First-principles data

crystal  space group  case  method  remark  result  observed
In₂Te  Cmcm  (100) in-plane biaxial strain of +2%  GGA-PBEsol  -  electronic density of states near the Fermi level (within about 0.2 eV) 0.412 states/eV per atom; total energy per atom referenced to zero strain 3.771 meV atom⁻¹; mean in-plane stress σ_∥ (positive = tensile) 1.055 GPa  -
Ti₄NbWAl₆  C2/m  -  GGA-PBEsol  without LO-TO splitting  top zone-centre optical mode 346 1/cm  -
K₂Ba₂BiSb  P4̄m2  1/1 superlattice  r²SCAN+D4  -  ⟨ε_∞⟩ 5.787; long-wavelength index of refraction (isotropic average) 2.406  -
3R-niobium disulfide  -  -  r²SCAN+D3(BJ)-ATM+SOC  -  atomic volume 19.7 Å³ per atom  -
Cd4In6O12Te  I-43m  -  r²SCAN+D3(BJ)-ATM  -  ⟨ε_∞⟩ 4.241; long-wavelength index of refraction (isotropic average) 2.059; optical birefringence (extraordinary minus ordinary) 0.000  -
PtIr₂Si₄  R3̄m  under an applied pressure of 3 GPa  GGA-PBEsol  -  min. optical phonon freq. at Γ (imag. as negative) 60.55 1/cm  -
CdAl2SeTe3  P1  -1.5% uniaxial strain along [010]  GGA-PBEsol  -  atomic volume 30.0 Å³ per atom  -
D019 Fe₃Sn  -  -  r²SCAN  -  theoretical band gap E_g 0.00 eV  -
Ba₂Te₂Se₃S  Fmm2  -  PET-OMAD-S (machine-learned potential)  -  elastic Debye temperature θ_D 192.3 K  -
TlRhF₆  R3̄  -  HSE  -  theoretical band gap E_g 2.93 eV  -
Ba2SrAs2  P-3m1  -1.5% biaxial strain in the (0001) plane  PET-OMAD-S (machine-learned potential)  -  min. optical phonon freq. at Γ (imag. as negative) 67.42 1/cm  -
In₂LuAlSe₄S₂  P1  -  EV93  -  ⟨ε_∞⟩ 8.416; long-wavelength index of refraction (isotropic average) 2.901  -
WNi₄  I4/m  ε_[110] = +1.2%, uniaxial  r²SCAN  -  cell length c 3.491 Å; ρ 12.20 g/cm³; mean NN distance 2.499 Å; d_min(W–first shell) 2.508 Å; longest center-to-vertex distance in the W coordination polyhedron 2.565 Å; mean strain normal to the load axis -0.405 %  unstrained WNi4 (D1a, I4/m): a = 5.74, c = 3.56 Å
Cu₄In  I4/m  -  SG4  -  electronic density of states near the Fermi level (within about 0.4 eV) 0.298 states/eV per atom  -
WPt₂Co  Cmmm  -  GGA-PBEsol  -  theoretical band gap E_g 0.00 eV  -
Mg₃ZnTe₄  P4̄3m  +4.5% biaxial (111) strain at constant perpendicular cell length  HSE  -  theoretical minimum vertical band gap 2.283 eV  -
InBN₂  P4̄m2  ε_[001] = -1.5%, uniaxial  mBEEF  -  total energy per atom referenced to zero strain 2.323 meV atom⁻¹; stress along the uniaxial loading direction (positive for tension) -4.891 GPa  -
Rh2CuAl  P4/mmm  -  r²SCAN  -  resistivity–mean free path product in the basal plane 8.729 10⁻¹⁶ Ω m²; c-axis resistivity scaling figure of merit (ρ_0λ) 7.068 10⁻¹⁶ Ω m²  -
V9TiRe2  Cmmm  -  PET-OMat-S (machine-learned potential)  -  Hill-averaged shear modulus G_H 35.33 GPa; E_VRH 99.91 GPa; max. Γ phonon freq. (computed cell) 288.9 1/cm; ΔE_mix vs. P4/mmm V₃Re and P4/mmm V₃Ti -5.233 meV atom⁻¹; Poisson's ratio from the Hill-averaged bulk and shear moduli 0.414; aggregate compressional wave velocity V_P 5.226 km s⁻¹  -
Mo₂WAl  Fm3̄m  -  rev-vdW-DF2  -  electronic density of states near the Fermi level (within about 0.2 eV) 0.865 states/eV per atom; mean Fermi speed 4.345 10⁵ m/s  -
LiNbO3-type ZnPbO₃  -  -  r²SCAN50  -  theoretical band gap E_g 4.77 eV  -
Cs₂PtCl₂Br₂  Pmm2  -  rev-vdW-DF2  -  atomic volume 39.0 Å³ per atom  -
BaCaCu2AsP  C2/m  -  r²SCAN  without LO-TO splitting  top zone-centre optical mode 295 1/cm  -
In₄RhCu  I422  -  MACE-MPA-0 (machine-learned potential)  without LO-TO splitting  top zone-centre optical mode 185 1/cm  -